Simulation summary

crystal  case  theory  remark  infrared intensity lost (per cell, as that of one line of the same height) [km/mol]
H-terminated Si(100)-(2×1) (one H per dimer atom)  loss peak (mostly the Si-H stretch of SiH bonded to three Si) in the infrared difference spectrum (after less before, reacting groups only, field normal to the surface, 20 cm-1 line width) of the step Si-H* + Ru(EtCp)(dmpd) → Si-Ru(EtCp)* + Hdmpd (dmpd = 2,4-dimethylpentadienyl), 1.2 nm² surface cell  r2SCAN+rVV10  not checked against measurements; the product may have lower forms  110
bare a-InGaZnO₄  loss peak (mostly the symmetric C-H stretch of CH3 bonded to Ga) in the infrared difference spectrum (after less before, reacting groups only, field normal to the surface, 20 cm-1 line width) of the step AlMe2* → AlMe* + Me* (earlier: AlMe3 monomer dissociates at its bond to Me), 1.2 nm² surface cell  r2SCAN+rVV10  not checked against measurements; one small patch, and a learned potential made the glass; the product may have lower forms  1.5
alpha-cristobalite SiO₂ (101) surface carrying 4.9 × 10¹⁴ single silanols/cm²  loss peak (mostly the O-H stretch of weakly hydrogen-bonded OH bonded to Si; the lower in wavenumber of 2 such) in the infrared difference spectrum (after less before, reacting groups only, field normal to the surface, 20 cm-1 line width) of the step Al-O-H* + HfCl4 → Al-O-HfCl3* + HCl (earlier: AlMe3 monomer binds at O-H and loses Me as CH4, then H2O replaces the grafted group's Me with OH, releasing CH4 (twice)), 1.6 nm² surface cell  r2SCAN+rVV10  not checked against measurements; the product may have lower forms  16
hydroxylated monoclinic HfO2(-111), with 2.3 terminal OH and 2.3 bridging OH per nm²  loss peak (mostly the O-H stretch of OH bonded to Hf) in the infrared difference spectrum (after less before, reacting groups only, field normal to the surface, 20 cm-1 line width) of the step O-H* + O-Hf(OH)3* → (O)2Hf(OH)2* + H2O (earlier: HfCl4 binds at O-H and loses Cl as HCl, then H2O replaces the grafted group's Cl with OH, releasing HCl (three times)), 1.3 nm² cell  r2SCAN+rVV10  not checked against measurements; the product may have lower forms  130
TiN(111) with one monolayer of O continuing the lattice at the next N sites, every third O carrying H  loss peak (mostly the O-H stretch of OH bonded to three Ti) in the infrared difference spectrum (after less before, reacting groups only, field normal to the surface, 20 cm-1 line width) of the step O-H* + MoO2Cl2 → O-MoO2Cl* + HCl, 0.9 nm² surface cell  r2SCAN+rVV10  not checked against measurements; an idealized termination; the product may have lower forms  130
β-Si₃N₄(0001) (NH₂: 6.0 nm⁻², NH: 6.0 nm⁻²)  loss peak (mostly the N-H stretch of weakly hydrogen-bonded NH bonded to two Si) in the infrared difference spectrum (after less before, reacting groups only, field normal to the surface, 20 cm-1 line width) of the step N-H* + HfI4 → N-HfI3* + HI, 1.5 nm² surface cell  r2SCAN+rVV10  not checked against measurements; the product may have lower forms  30